Computed values

compound	symmetry	functional	result
Sr6Ca2MnFe7O24	Cmm2	r2SCAN+U	unsigned quadrupole coupling constant (QCC) of Mn 1.05 MHz; highest nuclear quadrupole resonance frequency of manganese 0.297 MHz
Mg2AuN	R-3m	r²SCAN	K0 94 GPa
CeB2O4Cl	P-1	r2SCAN+U	single-crystal elastic constant C11 232 GPa; single-crystal elastic constant C12 62.2 GPa; single-crystal elastic constant C13 24.5 GPa; single-crystal elastic constant C22 188 GPa; single-crystal elastic constant C23 32.1 GPa; single-crystal elastic constant C33 110 GPa
Ti5Mn4In	P4/mmm	r²SCAN	⟨V_Bader⟩(Ti) 10.9 Å^3; ⟨V_Bader⟩(Mn) 17.4 Å^3; ⟨V_Bader⟩(In) 23.2 Å^3